Computed values

Mg3Y2Hf (P4/mmm)
functional: PBEsol
N(E) within ~0.2 eV of E_F: 1.086 states/eV per atom
polycrystalline shear modulus in the Voigt-Reuss-Hill approximation: 23.76 GPa
E_Hill: 61.76 GPa
elastic stiffness coefficient c11: 64.15 GPa
elastic stiffness coefficient c12: 45.26 GPa
elastic stiffness coefficient c13: 47.11 GPa

AgCd2InSe2S2 (Fmm2)
functional: r²SCAN
remark: doubtful
static k value: 10